{"compound": "amorphous InGaZnO4 of low density (5.53 g/cm³)", "system": "O atom (bonded to 1 In, 1 Ga and 1 Zn; 2.90 Å from the defect) at an O vacancy holding one H (charge +1; as H on metal; the missing O was bonded to 2 In, 1 Ga and 1 Zn; nearest metals Ga at 1.7 Å, Zn at 2.0 Å, In at 2.6 Å, In at 2.9 Å and Ga at 3.2 Å)", "method": "r²SCAN", "remark": "not checked against measurements; a learned potential made the glass; without the cell's charged background, about 0.2 eV higher per unit of positive charge; with the core hole its sign may differ", "O 1s binding energy shift in the initial-state approximation, relative to the O mean in the pristine film [eV]": 0.10, "initial-state contribution to the O 1s binding energy shift, referenced to the same atom with no defect present [eV]": 0.35}